formula  symmetry  case  method  remark  result
Pbcn HfO$_2$ (010) slab in vacuum (6 cation layers)  -  planes indexed using lattice constants 4.9, 5.7, 5.2 Å, after adsorption of 1 H$_2$O on each face of the 25 Å² cell  r²SCAN on r²SCAN+rVV10 geometries  not checked against measurements  bulk energy difference ΔE, parent phase minus monoclinic (P21/c) phase 92.7 meV per cation
SiO$_2$  P4$_1$2$_1$2  α-cristobalite, shear on (010) along [100], other stresses relaxed  PBEsol  -  Cauchy shear stress at 21% shear strain 5.14 GPa; Cauchy shear stress at 24.5% shear strain 5.94 GPa; Cauchy shear stress at 28% shear strain 6.74 GPa; Cauchy shear stress at 31.5% shear strain 7.63 GPa; Cauchy shear stress at 35% shear strain 8.53 GPa; Cauchy shear stress at 38.5% shear strain 9.55 GPa